Computed values

PBE0-D3(BJ)/SMD//B3LYP-D4 run on reaction of H3PO4 with Hf(OH)3–OHf(OH)3 (model compound for HfO2) that cleaves the Hf–O linkage in aqueous solution, with 3 extra explicit water molecules and 1 M etchant, route where the new group first attaches to the metal (remark: this method missed its lab check; the metal has fewer neighbors than in many solids, so may react far more easily than its film; the metal may hold too few waters; ωB97M-V's barriers on metals are below measured ones; forms with a further bridge, which can be much lower, were left out) finished: log10 of the reaction rate per bond in 1/s from the Eyring equation at 25 °C with 1 M etchant = 4.1
ωB97M-V/C-PCM//B3LYP-D4 run on NH3-assisted hydrolysis of the Ti–O bond in the TiO2 cluster model Ti(OH)3-OTi(OH)3 in aqueous solution, hydrolytic pathway, 1 M etchant, 3 added explicit waters (remark: this method missed its lab check; the change with temperature is unreliable; B3LYP-D4 and ωB97M-V disagree, so the saddle may be misplaced; the metal has fewer neighbors than in many solids, so may react far more easily than its film; the metal may hold too few waters; ωB97M-V's barriers on metals are below measured ones; forms with a further bridge, which can be much lower, were left out) finished: log10 of the reaction rate per bond in 1/s from the Eyring equation at 80 °C with 1 M etchant = 8.2
ωB97M-V/C-PCM//B3LYP-D4 run on aqueous cleavage of the Si-C bond of Si(OH)2-CH2 in the ring Si(OH)2CH2(SiH2CH2)2 (a cluster model of SiC or SiCO) by HF, associative attack at 1 molar etchant, with 3 more water molecules included explicitly (remark: this method missed its lab check; the change with temperature is unreliable; a lower path may exist) finished: log10 of the reaction rate per bond in 1/s from the Eyring equation at 80 °C with 1 M etchant = -14.5
LC-ωPBE-D3(BJ)/SMD//B3LYP-D4 run on aqueous-phase oxidation of SiH2(GeH3)-GeH3 (a cluster representing SiGe) at the Si-Ge bond by the HO2⁻ ion, explicit solvation by 4 extra waters, 1 molar etchant, oxidation in more than one elementary step (remark: this method missed its lab check; the change with temperature is unreliable; ωB97M-V's barriers for Ge and SiGe are far above those from measured etch rates) finished: log10 of the reaction rate per bond in 1/s from the Eyring equation at 80 °C with 1 M etchant = 0.4
ωB97M-V/SMD//B3LYP-D4 run on Ge–O bond cleavage in Ge(OH)3-OH by F⁻ in aqueous solution, associative attack at 1 molar etchant, with 3 more water molecules included explicitly (remark: this method missed its lab check; the change with temperature is unreliable) finished: log10 of the reaction rate per bond in 1/s from the Eyring equation at 80 °C with 1 M etchant = 0.6
r2SCAN-D4/SMD//B3LYP-D4 run on aqueous oxidation of the Si-Sb bond of SiH2(OH)-SbH2 (a cluster model of antimony-doped silicon) by H2O2 with NH3, 3 extra explicit H2O, preassociated etchant at 1 mol/L, multistep oxidation (remark: this method missed its lab check; the change with temperature is unreliable) finished: log10 of the pseudo-first-order Eyring rate constant per bond in s⁻¹ at 80 °C and 1 mol/L preassociated etchant = 5.2
r2SCAN-D4/SMD//B3LYP-D4 run on the aqueous cleavage of the Ge-Si bond of Ge(SiH3)2(OH)-SiH3 (a cluster model of SiGe) by acid hydrolysis with H3O⁺, 3 further explicit waters, etchant at 1 mol/L, direct path with no adduct (remark: this method missed its lab check; the change with temperature is unreliable; probably too high, as the hydronium must stay beside the bond; ωB97M-V's barriers for Ge and SiGe are far above those from measured etch rates) finished: log10 of the reaction rate per bond in 1/s from the Eyring equation at 80 °C with 1 M etchant = -14.5, log10 of the reaction rate per bond in 1/s from the Eyring equation at 160 °C with 1 M etchant = -11.2
ωB97M-V/C-PCM//B3LYP-D4 run on H3O⁺-mediated Si–N hydrolysis in the SiN_x cluster model SiF3-NHSiH3 in aqueous acid, etchant at 1 mol/L, no additional explicit waters, associative path (remark: this method missed its lab check; the change with temperature is unreliable; with so few waters the barrier may be far off; ωB97M-V's Si-N barriers are far below those from measured etch rates) finished: log10 of the reaction rate per bond in 1/s from the Eyring equation at 80 °C with 1 M etchant = -1.1, log10 of the reaction rate per bond in 1/s from the Eyring equation at 160 °C with 1 M etchant = 1.7
PBE0-D3(BJ)/SMD//B3LYP-D4 run on the aqueous cleavage of the Ge-O bond of Ge(OGeH3)2(OH)-OGeH3 (a cluster model of GeO2) by HF2⁻, 3 further explicit waters, etchant at 1 mol/L, associative path (remark: this method missed its lab check; the change with temperature is unreliable) finished: log10 of the reaction rate per bond in 1/s from the Eyring equation at 80 °C with 1 M etchant = 4.7
PBE0-D3(BJ)/SMD//B3LYP-D4 run on the aqueous cleavage of the Hf-O bond of Hf(OH)3-OHf(OH)3 (a cluster model of HfO2) by HF with H3O⁺, 3 further explicit waters, etchant at 1 mol/L, its parts already together, a path on which the metal first binds the new group (remark: this method missed its lab check; the metal has fewer neighbors than in many solids, so may react far more easily than its film; the metal may hold too few waters; ωB97M-V's barriers on metals are below measured ones; forms with a further bridge, which can be much lower, were left out) finished: log10 of the pseudo-first-order Eyring rate constant per bond in s⁻¹ at 25 °C and 1 mol/L preassociated etchant = 3.0
ωB97M-V/C-PCM//B3LYP-D4 run on reaction of the OH⁻ anion with Si(GeH3)(OH)2–GeH3 (model compound for SiGe) that cleaves the Si–Ge linkage in water, associative attack at 1 molar etchant, with 6 more water molecules included explicitly (remark: this method missed its lab check; the change with temperature is unreliable; ωB97M-V's barriers for Ge and SiGe are far above those from measured etch rates) finished: log10 of the reaction rate per bond in 1/s from the Eyring equation at 80 °C with 1 M etchant = 3.8
r2SCAN-D4/SMD//B3LYP-D4 run on the aqueous cleavage of the Si-Si bond of Si(SiH3)(OH)2-SiH3 (a cluster model of silicon) by HF, 6 further explicit waters, etchant at 1 mol/L, associative path (remark: this method missed its lab check; the change with temperature is unreliable; rough, as its top isn't a saddle) finished: log10 of the reaction rate per bond in 1/s from the Eyring equation at 80 °C with 1 M etchant = 1.8
PBE0-D3(BJ)/SMD//B3LYP-D4 run on aqueous Ge–H bond cleavage in GeH3-H by H2O with the assistance of H3PO4, 3 additional explicit water molecules, 1 M etchant, direct pathway without adduct formation (remark: this method missed its lab check; the change with temperature is unreliable; ωB97M-V's barriers for Ge and SiGe are far above those from measured etch rates) finished: log10 of the reaction rate per bond in 1/s from the Eyring equation at 80 °C with 1 M etchant = -11.3, log10 of the reaction rate per bond in 1/s from the Eyring equation at 160 °C with 1 M etchant = -8.1
ωB97M-V/C-PCM//B3LYP-D4 run on the aqueous cleavage of the Si-O bond of Si(NH2)(OH)2-OSiH3 (a cluster model of silicon oxynitride) by HO2⁻ (keeping its O-O bond), 3 further explicit waters, etchant at 1 mol/L, associative path (remark: this method missed its lab check; the change with temperature is unreliable) finished: log10 of the reaction rate per bond in 1/s from the Eyring equation at 80 °C with 1 M etchant = 5.5
ωB97M-V/C-PCM//B3LYP-D4 run on NH3-assisted hydrolysis of the Si–Ge bond in the SiGe cluster model Si(GeH3)2(OH)-GeH3 in aqueous solution, 3 additional explicit water molecules, 1 M etchant, direct pathway without adduct formation (remark: this method missed its lab check; the change with temperature is unreliable; ωB97M-V's barriers for Ge and SiGe are far above those from measured etch rates) finished: log10 of the reaction rate per bond in 1/s from the Eyring equation at 80 °C with 1 M etchant = 3.3
ωB97M-V/C-PCM//B3LYP-D4 run on Si–Cl bond-breaking reaction in water between HF and the Si(SiH3)3–Cl cluster model of halogen-etched Si, associative attack at 1 molar etchant, with 2 more water molecules included explicitly (remark: this method missed its lab check; the change with temperature is unreliable) finished: log10 of the reaction rate per bond in 1/s from the Eyring equation at 80 °C with 1 M etchant = 0.2
LC-ωPBE-D3(BJ)/SMD//B3LYP-D4 run on the aqueous oxidation of the Si-Si bond of SiF3-SiH(SiH3)2 (a cluster model of silicon) by H2O2, 3 further explicit waters, etchant at 1 mol/L, multistep oxidation (remark: this method missed its lab check; the change with temperature is unreliable) finished: log10 of the reaction rate per bond in 1/s from the Eyring equation at 80 °C with 1 M etchant = -0.2
ωB97M-V/C-PCM//B3LYP-D4 run on reaction of the OH⁻ anion with SiF3–OSiH3 (model compound for SiO2) that cleaves the Si–O linkage in water, etchant at 1 mol/L, no additional explicit waters, associative path (remark: this method missed its lab check; the change with temperature is unreliable; with so few waters the barrier may be far off) finished: log10 of the reaction rate per bond in 1/s from the Eyring equation at 80 °C with 1 M etchant = -1.1
DLPNO-CCSD(T)/CBS//B3LYP-D4 plus ωB97M-V/SMD solvation run on the aqueous cleavage of the Si-O bond of Si(OSiH3)F2-OSiH3 (a cluster model of SiO2) by F⁻, 1 further explicit water, etchant at 1 mol/L, associative path (remark: this method missed its lab check; the change with temperature is unreliable; with so few waters the barrier may be far off) finished: log10 of the reaction rate per bond in 1/s from the Eyring equation at 80 °C with 1 M etchant = -1.5
ωB97M-V/C-PCM//B3LYP-D4 run on Si–N scission reaction between F⁻ and a water-solvated silicon nitride cluster (Si(NH2)3-NH2), associative attack at 1 molar etchant, with 2 more water molecules included explicitly (remark: this method missed its lab check; the change with temperature is unreliable; ωB97M-V's Si-N barriers are far below those from measured etch rates) finished: log10 of the reaction rate per bond in 1/s from the Eyring equation at 80 °C with 1 M etchant = 1.2
LC-ωPBE-D3(BJ)/SMD//B3LYP-D4 run on silicon nitride wet-etch step in which water, aided by H3PO4, cleaves the Si-N bond of the model cluster Si(NH2)(OH)2-NHSiH3 in aqueous solution, associative attack at 1 molar etchant, with 3 more water molecules included explicitly (remark: this method missed its lab check; the change with temperature is unreliable; another of the molecules may react from a side branch more easily; ωB97M-V's Si-N barriers are far below those from measured etch rates) finished: log10 of the reaction rate per bond in 1/s from the Eyring equation at 80 °C with 1 M etchant = 7.6, log10 of the reaction rate per bond in 1/s from the Eyring equation at 160 °C with 1 M etchant = 7.6
PBE0-D3(BJ)/SMD//B3LYP-D4 run on aq. HO2⁻ oxidation of SiH2(OH)-SiF3 (Si-Si bond, Si cluster model), explicit solvation by 3 extra waters, 1 molar etchant, oxidation in more than one elementary step (remark: this method missed its lab check; the change with temperature is unreliable; counts from a minimum that may not be reached) finished: log10 of the reaction rate per bond in 1/s from the Eyring equation at 80 °C with 1 M etchant = 5.0
LC-ωPBE-D3(BJ)/SMD//B3LYP-D4 run on wet-etch step in which HF in water breaks the Si-C bond of the SiC or SiCO model cluster SiF3-CH2Si(OH)3, associative attack at 1 molar etchant, with 3 more water molecules included explicitly (remark: this method missed its lab check; the change with temperature is unreliable) finished: log10 of the reaction rate per bond in 1/s from the Eyring equation at 80 °C with 1 M etchant = -8.7
r2SCAN-D4/SMD//B3LYP-D4 run on aqueous cleavage of the Hf-O bond of Hf(OH)3-OZr(OH)3 (a cluster model of doped or mixed HfO2) by water, microsolvated by 3 additional waters, hydrolysis in pure water (remark: this method missed its lab check; the change with temperature is unreliable; the metal has fewer neighbors than in many solids, so may react far more easily than its film; the metal may hold too few waters; ωB97M-V's barriers on metals are below measured ones; forms with a further bridge, which can be much lower, were left out) finished: decadic logarithm of the Eyring–Polanyi rate per bond in s⁻¹ at 80 °C in neat water = 5.7